DFT results

Compound & Symmetry & Functional & Result \\
\hline
La$_4$NiPt$_3$Sn$_2$ & Cm & r2SCAN & average bond length from Ni to its 9 closest atoms 2.963 angstrom; average bond length from Pt to its 9 closest atoms 3.003 angstrom \\
Sc$_2$Cu$_5$NiGe & Cm & r2SCAN & average bond length from Ni to its 9 closest atoms 2.513 angstrom; average bond length from Cu to its 9 closest atoms 2.575 angstrom \\
Ti$_4$Ni$_2$Al$_5$ & P2/m & r2SCAN & average bond length from Ni to its 9 closest atoms 2.504 angstrom \\